First-principles data

When B3AsSe2 in R3m, no. 160 is calculated with r²SCAN+rVV10, the energy of formation is -0.14 eV per atom.
We ran HSE06+D3 on P2Te2S in R-3m and found that its net moment is 0.00 μB per atom.
We ran DFT-r2SCAN on Sc2Pt6Zn11 in R-3m, no. 166 and found that its density is 10.81 g/cm³, its energy above competing phases is 124 meV/atom, its cohesive energy is 3.61 eV/atom and its states at Fermi level is 0.49 per eV per atom.
When ZnTiN2 in Cm is calculated with r²SCANh, the net moment is 0.00 μB per atom.
We ran r²SCAN+rVV10 on HfC in P6_3/mmc, no. 194 and found that its energy of formation is -1.08 eV per atom. In the lab, HfC (Fm-3m) shows a formation enthalpy of -52.3 kcal/mol (298 K).
When delafossite CuScO2 in R-3m, no. 166 is calculated with r²SCAN+U, the density is 4.58 g/cm³ and the energy above competing phases is 3 meV/atom.
We ran DFT-HSE06 on Zn2BeO3 in Cmc2_1, no. 36 and found that its theoretical band gap is 3.95 eV.
We ran DFT-HSE06 on Pr2O2Se in P-3m1, no. 164 (remark: 4f levels left out) and found that its theoretical least direct gap is 3.71 eV.
We ran r²SCAN+rVV10 on a (001) slab of ordered Hg0.25Zn0.75Te in I-42m, no. 121 and found that its surface energy is 0.51 J/m².
We ran r²SCAN+rVV10 on MgAl2SiP4 in Pmc2_1, no. 26 and found that its net moment is 0.00 μB per atom.
When ZrTaN in P4/nmm, no. 129 is calculated with DFT-r2SCAN, the energy of formation is -1.27 eV per atom.
We ran DFT-r2SCAN on Tl2AgAl3Si3O12 in Cc, no. 9 and found that its energy of formation is -2.62 eV per atom.
We ran DFT-r2SCAN on CuPN2 in I-4m2, no. 119 and found that its bulk modulus is 211 GPa.
When Ba2SrTe3 in Immm, no. 71 is calculated with r²SCAN with the gap of HSE06, with independent particles, the film's extinction coefficient k at 532 nm is 0.00 and the film's refractive index n at 532 nm is 2.56.
We ran DFT-r2SCAN on Mn8FeGe7N16 in I-4 and found that its volume is 11.7 Å³ per atom.
When BiMnAuO5 in Pbam, no. 55 is calculated with r²SCAN+U, the net moment is 0.00 μB per atom.
We ran r²SCAN+rVV10 on Li2PbSnBi5Sb in R3m, no. 160 and found that its bulk modulus is 34 GPa.
We ran DFT-r2SCAN on Ti4Ta4Fe15Si9 in F-43m, no. 216 and found that its volume is 12.1 Å³ per atom.
We ran DFT-r2SCAN on MgF2 in Pa-3, no. 205 and found that its lattice thermal conductivity along a at 300 K by the Boltzmann equation in r2SCAN is 9.76 W/(m K), its lattice thermal conductivity along b at 300 K by the Boltzmann equation in r2SCAN is 9.76 W/(m K), its lattice thermal conductivity along c at 300 K by the Boltzmann equation in r2SCAN is 9.76 W/(m K), its free path beyond which half of the heat is carried at 300 K by the Boltzmann equation in r2SCAN is 8.8 nm, its mean lattice thermal conductivity with one isotope of each element at 300 K by the Boltzmann equation in r2SCAN is 9.86 W/(m K) and its share of the heat-carrying phonons' scattering that is by four-phonon collisions at 300 K by the Boltzmann equation in r2SCAN is 6.3 %. Experimentally, MgF2 (P42/mnm) has a thermal conductivity of 21 W/(m K) (single crystal, in the basal plane) and a thermal conductivity of 30 W/(m K) (single crystal, along c).
When half-Heusler LiCdAs is calculated with DFT-r2SCAN, the volume is 20.6 Å³ per atom.
We ran DFT-HSE06 on Be2GeO4 in Pc and found that its theoretical least direct gap is 6.01 eV.
When ZnBe7O8 in Cmc2_1, no. 36 (temperature: 300) is calculated with DFT-r2SCAN, the lattice thermal conductivity in its best direction at 300 K by the Boltzmann equation in r2SCAN is 59.52 W/(m K), the mean lattice thermal conductivity with one isotope of each element at 300 K by the Boltzmann equation in r2SCAN is 41.47 W/(m K), the share of the heat-carrying phonons' scattering that is by four-phonon collisions at 300 K by the Boltzmann equation in r2SCAN is 2.8 %, the free path beyond which half of the heat is carried at 300 K by the Boltzmann equation in r2SCAN is 154.2 nm, the lattice thermal conductivity along a at 300 K by the Boltzmann equation in r2SCAN is 29.85 W/(m K) and the lattice thermal conductivity along b at 300 K by the Boltzmann equation in r2SCAN is 31.82 W/(m K).
When Zn4Si10O23F2 in P1, no. 1 is calculated with DFT-r2SCAN, the shear modulus is 27 GPa and the Young's modulus is 66 GPa.
We ran r²SCANh on YTiTaO6 in P3 and found that its energy of formation is -3.48 eV per atom.